DFT results

We ran a learned potential, harmonic, on a structure that the potential relaxed and DFT didn't on LaIr5Ge3 [Pnma] (element: Ge) and found that its minimum optical mode frequency at Γ from a machine-learning force field (MLFF, imaginary modes negative) is 25 1/cm, its highest zone-centre mode wavenumber from an ML force field neglecting LO/TO splitting is 301 1/cm, its MLIP-predicted frequency of the softest cell-doubling mode (negative for an unstable mode) is 14 1/cm, its MLIP minimum phonon frequency ω<sub>min</sub> (negative if imaginary, otherwise 0) is 0 1/cm, its upper limit of the phonon spectrum predicted by an ML potential is 305 1/cm and its average phonon frequency from a machine-learning interatomic potential is 152 1/cm.